1. Rh_4 on TiN(111):O, with O in all sites of the next N layer, without surface reaction: r2SCAN+rVV10 (remark: this method missed its lab check; rests on an intact structure that is metastable against reacting with the surface; its magnetic state differs between methods; an idealized termination) energy of the heaped or upright form less the flat-lying form -0.20 eV
2. a 6-atom Pd cluster on hydroxylated α-Al2O3(0001), with 15.3 bridging OH per nm², unreacted with the surface: HSE06+D3(BJ)//r2SCAN+rVV10 (remark: the same calculation in r2SCAN+rVV10 missed its lab check; may include a change of the surface itself; the flat form may be barely stable, or a saddle; the flat form isn't level) energy of the heaped or upright form less the flat-lying form -1.49 eV